formula; space group; system; theory; remark; result; experiment
rhombohedral Cs₃AuO; R3̄, rhombohedral; -; r2SCAN+rVV10; -; magnetic moment per atom 0.00 μ_B/atom; -
orthorhombic CuZrTaS₅; Cmc2₁, orthorhombic; -; r2SCAN+rVV10; -; formation energy -1.20 eV/atom; -
tetragonal Na₂CdO₂; I4/mmm, tetragonal; carriers: electrons; a model fitted to full electron-phonon transport (PBEsol, on bands fitted to HSE06's); -; maximum n-type power factor (direction-averaged, from a model fitted to full matrix elements) 2.9 μW/(cm K²); -
orthorhombic SrNbO₃F; Cmc2₁, orthorhombic; -; DFT (r2SCAN); -; atomic volume 14.0 A^3/atom; -
MgAs2O6; P-31m; -; DFT (r2SCAN); -; "electronic contribution to the dielectric constant 3.45; min. optical phonon freq. (Γ point) 196 1/cm; highest optical phonon frequency for q → 0 including the nonanalytic term 793 1/cm; average frequency of the IR-active modes 354 1/cm"; -
tetragonal SrNi₂As₂; I4/mmm, tetragonal; -; DFT-PBEsol; -; magnetic moment per atom 0.00 μ_B/atom; -
K2RhC2; P-3m1; -; r2SCAN+rVV10; -; "current spin polarization (I_maj − I_min)/(I_maj + I_min) 0.0 %; rms Fermi velocity 7.60 10⁵ m/s; minimum directional plasma frequency 0.25 eV; ρλ figure of merit 22.5 10⁻¹⁶ Ω m²; minimum ρλ over the transport axes 7.5 10⁻¹⁶ Ω m²; max. plasma freq. 7.04 eV"; -
tetragonal LiInSi₂As₄; I4̄, tetragonal; -; r2SCANh; -; "calculated minimum direct band gap 1.86 eV; ρ_calc 4.37 g cm⁻³"; -
tetragonal Au₃PbGe; P4mm, tetragonal; -; DFT-PBE; -; formation energy -0.01 eV/atom; -
tetragonal Pb₂ThSe₄; I4̄2d, tetragonal; -; r2SCAN+rVV10; -; static relative permittivity 98.2; -
trigonal KTi₂TaS₆; P3̄1m, trigonal; -; r2SCAN+rVV10; -; atomic volume 23.7 A^3/atom; -
rhombohedral Li₂ZnMo₂N₄; R3̄m, rhombohedral; temperature: 300; DFT (r2SCAN); -; lattice thermal conductivity along the c axis at 300 K (BTE, r2SCAN) 3.06 W m-1 K-1; -
tetragonal LaRu₂Ga₂C; P4/mmm, tetragonal; -; DFT (r2SCAN); -; atomic volume 16.1 A^3/atom; -
stannite Cu2ZnGeS4; I-42m; -; DFT (r2SCAN); -; calculated VBM–CBM gap 0.75 eV; band gap = 2.25 eV (stannite, 300 K, direct)
full-Heusler Li₂CaSn; -; -; hybrid DFT (HSE06); -; atomic volume 20.7 A^3/atom; -
SrIrH7; P212121; -; hybrid DFT (HSE06); -; calculated VBM–CBM gap 4.19 eV; -
cubic Ag₄I₃Br; Pm3̄m, cubic; -; hybrid DFT (HSE06); -; calculated VBM–CBM gap 1.43 eV; -
MoAlSi; Fdd2; -; DFT (r2SCAN); -; formation energy -0.39 eV/atom; -
orthorhombic AgPbScS₃; Imm2, orthorhombic; -; DFT (r2SCAN); without LO-TO splitting; highest phonon wavenumber at q = 0 (without LO–TO splitting) 280 1/cm; -
tetragonal La₂NiIrSi₆; P4mm, tetragonal; -; r2SCAN+rVV10; -; calculated VBM–CBM gap 0.00 eV; -
rhombohedral LiMg₄Sb₃; R3̄m, rhombohedral; -; DFT (r2SCAN); -; "lightest principal electron mass 0.21 m₀; heaviest principal electron mass 1.37 m₀; electron DOS mass 1.02 m₀; splitting between the lowest and next conduction bands at the conduction band minimum 0.72 eV; smallest splitting between the lowest and next conduction bands near the conduction band minimum 0.30 eV; hole effective mass in the lightest direction 0.16 m₀"; -
tetragonal PdAg; P4/nmm, tetragonal; -; DFT-PBEsol; -; formation energy -0.04 eV/atom; -
Sr4As2O; I4/mmm; -; DD-r2SCANH with spin-orbit coupling; -; calculated VBM–CBM gap 2.17 eV; -
LaMoSbO6; P-421m; -; DFT (r2SCAN); -; highest Γ-point phonon frequency without LO–TO splitting 961 1/cm; -